With hybrid DFT (HSE06), we obtain for the (11-20) surface of Ca2Ni3CuSi2 in P3m1 (4.0 Å thin film) a density of states within about 0.2 eV of the Fermi energy of 0.483 states/eV per atom.
Calculations on TaAu in P4/mmm with hybrid DFT (HSE06) yield a density of states within about 0.2 eV of the Fermi energy of 0.516 states/eV per atom and a mean Fermi speed of 7.715 10⁵ m/s.
With DFT (LDA), we obtain for a 2D form of Hf2PSe2 in R-3m (3-layer stack) a density of states within about 0.2 eV of the Fermi energy of 0.308 states/eV per atom.
With DFT (r2SCAN), we obtain for the (001) surface of YAuSi in Pnma (11.6 Å film) a density of states within about 0.2 eV of the Fermi energy of 0.537 states/eV per atom.